Simulation summary

We ran r2SCAN+D3(BJ) on TaTi2S2Se4 [Cm] (-1% biaxial strain in the (001) plane) and found that its largest Ta–ligand distance in the first coordination shell is 2.584 angstrom and its strain along the (001) plane normal is 0.490 %.
When TaVO$_5$ [Pmc2$_1$] is calculated with DFT (PBEsol), the largest Ta–ligand distance in the first coordination shell is 2.027 angstrom.